Calculated properties

| formula | symmetry | case | functional | remark | result | experiment |
|---|---|---|---|---|---|---|
| manganous bromide | C2/m | pressurized to 1 GPa | vdW-DF-C09 | - | maximum local spin moment 4.404 Bohr magnetons | MnBr2 (CdI2 type, P-3m1) at ambient pressure: ordered moment 5 μB (for Mn) |
| Rb2Ni3S4 | Fmmm | -2.25% uniaxial strain along [010], other dimensions held | PBEsol | - | min. optical phonon freq. at Γ (imag. as negative) 73.57 1/cm | - |
| HfTiS4 | P-3m1 | +1% biaxial strain in the (0001) plane | PBE+D3(BJ) | - | average volume per atom 20.2 Å³ per atom | - |
| In₂GeSiO₇ | Cm | - | revPBE | - | calculated E_g (direct) 2.679 eV | - |
| Ta₄GeC₃ | P-43m | uniaxial [001] strain of +1.5% | LDA | - | average DOS within approximately ±0.2 eV of the Fermi level 0.364 states/eV per atom; strain energy E_s 1.611 meV atom⁻¹; axial stress under uniaxial loading (tensile positive) 2.284 GPa | - |
| LiFeAs₂O₇ | C2 | - | PBE+U | - | average volume per atom 12.2 Å³ per atom | - |
| TaSTe | P-6m2 | - | r2SCAN+D3(BJ) | - | crystal density 8.252 g/cm³; nearest-neighbor distance averaged over all atoms 2.636 angstrom; lattice constant a 3.466 angstrom; lattice parameter c 13.18 angstrom; average of the 6 shortest interatomic distances from the Ta site 2.636 angstrom | - |
| Sr₂MgB₂S₆ | C2/m | - | WC | - | average volume per atom 20.8 Å³ per atom | - |
| Ce₂ZrO₆ | P-3m1 | under biaxial strain of +0.8% in the (0001) plane | PBE | - | strain energy E_s 1.073 meV atom⁻¹; ⟨σ_∥⟩ (tension positive) 1.909 GPa | - |
| ScBN₂ | Pna2₁ | - | PBEsol | - | ΔH_f -1.29 eV per atom | - |
| InAlO₃ | R32 | under biaxial strain of +1% in the (10-10) plane | HSE06@PBE | - | calculated E_g (direct) 4.452 eV | - |
| Th₅Sn₃ | P6₃/mcm | - | PBEsol | - | elastic modulus C44 30.59 GPa; isotropic Poisson ratio (VRH) 0.294; polycrystalline longitudinal elastic wave velocity v_l 3.459 km/s; polycrystalline shear wave velocity 1.867 km/s; Debye temperature from elastic constants 199.8 K | - |
| Mg₂LaTaO₆ | R-3 | under biaxial strain of +1% in the (0001) plane | PBEsol | - | relative change in the (0001) interplanar spacing -0.678 % | - |
| ordered Cd₀.₈₇₅Zn₀.₁₂₅S | P3m1 | under biaxial strain of +1.6% in the (11-20) plane | PBEsol | - | average volume per atom 24.3 Å³ per atom | - |
| ScIn₃O₆ | R-3 | - | HSE06 | - | calculated bandgap energy 3.37 eV | - |
| In₃BN₄ | P3m1 | - | RPBE | doubtful: the gap is so narrow that the bands may be crossed or inverted | calculated E_g (direct) 0.136 eV | - |
| V₂Ni | Fm-3m | pressurized to 12 GPa | PET-OMat-S (machine-learned potential) | without LO-TO splitting | ω_max(Γ) 263 1/cm | - |
| Ca₂SnSb | Amm2 | under biaxial strain of +1.6% in the (010) plane | revTPSS | - | average DOS within approximately ±0.2 eV of the Fermi level 0.577 states/eV per atom; average electron speed at the Fermi level 4.941 10⁵ m/s | - |
| GdCu₅Sn | Pnma | - | PBE+U | - | ΔH_f -0.24 eV per atom | - |
| NaAl₂NbO₆ | P4mm | - | r2SCAN | doubtful: it includes the strain energy of another functional's geometry | ΔH_f -2.58 eV per atom | - |
| nonacobalt octasulfide | Fm-3m | -3% strain along [001], no Poisson relaxation | PET-OMat-S (machine-learned potential) | - | strain energy E_s 8.303 meV atom⁻¹; axial stress under uniaxial loading (tensile positive) -6.861 GPa | - |
| Fe₃AuAlB₇ | Pm | - | rSCAN | doubtful: it includes the strain energy of another functional's geometry | ΔH_f 0.11 eV per atom | - |
| ScYAl₂O₆ | R3 | same cell size and shape as ScInAl₂O₆ | PBEsol | - | calculated bandgap energy 4.84 eV | - |
| cubic perovskite PbSnO3 | Pm-3m | - | PBE | - | lattice constant a 4.115 angstrom; crystal density 8.912 g/cm³; nearest-neighbor distance averaged over all atoms 2.228 angstrom; min. Sn–1NN distance 2.057 angstrom; distance from tin to the furthest atom in its first coordination sphere 2.057 angstrom | PbSnO3 (phase not stated): density 8.1 g/cm³ |